At the PBEsol+DMFT level, half-Heusler IrSbTi (F4̄3m, cubic) shows a maximum dynamically screened moment of a d shell in the paramagnetic state of 0.000 Bohr magnetons and a maximum equal-time d-shell moment of 1.566 Bohr magnetons.
According to HSE06, GeO₄Zr (Cmmm, orthorhombic) (+1.5% biaxial strain in the (001) plane, other dimensions held) has a calculated energy band gap of 3.0 eV.
According to r2SCAN+D3(BJ), Sr2SnI6 (C2/m) (-1.5% biaxial strain in the (001) plane) has an a of 19.17 Å, a unit cell dimension b of 4.608 Å, a lattice parameter c of 9.019 Å, a D_calc of 4.445 g/cm³, an average nearest-neighbour interatomic distance of 3.224 Å and a shortest bond length from I to its first coordination sphere of 3.183 Å.
At the PBEsol level, Ba2Mg2As2O (P63/mmc) (remark: without LO-TO splitting) shows a maximum zone-center phonon frequency (no LO-TO splitting) of 563 cm-1.
According to HSE06, AlGa₃Mg₂O₈ (R3̄m, rhombohedral) has a D_calc of 4.840 g/cm³, an average nearest-neighbour interatomic distance of 1.947 Å, an a of 5.867 Å, a lattice parameter c of 14.25 Å, a mean interatomic distance between aluminum and its 6 nearest neighbouring atoms of 1.932 Å and a mean interatomic distance between gallium and its 6 nearest neighbouring atoms of 1.989 Å.
According to PBEsol, InCu2Sb (R-3m) has a density of states within about 0.2 eV of the Fermi energy of 0.377 states/eV per atom and a mean magnitude of the group velocity on the Fermi surface of 11.04 10⁵ m/s.
At the r2SCAN-L level, Pt₃V₅ (P4̄m2, tetragonal) shows a volume of 14 Å^3/atom.
According to HSE03, 2H-CSi (-1.2% uniaxial strain along [1-100]) has a calculated energy band gap of 2.8 eV. In experiments on unstrained CSi (2H, P63mc), the band gap is 3.3 eV (298 K, indirect, approximate).
At the HSE06 level, A15 V3Pt (Pm-3n) (+0.75% uniaxial strain along [110]) shows a density of states within about 0.2 eV of the Fermi energy of 0.932 states/eV per atom, an E_strained − E_unstrained of 0.656 meV atom⁻¹ and a σ_uniaxial (tensile > 0) of 2.146 GPa.
At the PBEsol level, NiRh₅ (P4/mmm, tetragonal) (+2% uniaxial strain along [001], other dimensions held) shows a calculated energy band gap of 0.0 eV.
At the LDA level, AsF₄O₄Sb₃ (P1, triclinic) shows a calculated energy band gap of 3.4 eV.
According to PET-MAD-S 1.6 (machine-learned potential), Ca₂SeTe₃Zn₂ (Cm, monoclinic) (remark: without LO-TO splitting) has a maximum zone-center phonon frequency (no LO-TO splitting) of 234 cm-1.
According to r²SCAN, Hg₃Mg₅S₈ (P3m1, trigonal) has a hole eff. mass (directional harmonic avg.) of 0.438 m_e.
At the PBEsol level, Zn4CdS3Te2 (P1) shows a speed of sound (longitudinal, polycrystalline) of 4.330 km/s, a transverse sound velocity v_t of the polycrystalline aggregate of 2.251 km/s and an elastic-constant Debye temperature T_D of 262.4 K.
According to r²SCAN, AuNiYZn (R3m, rhombohedral) (+2.25% biaxial strain in the (0001) plane) has a (0001) out-of-plane strain of -2.767 %.
At the HSE06 level, Rh5Pt (P4/mmm) shows a lowest ω_opt(Γ) (< 0 if imaginary) of 83.40 cm-1.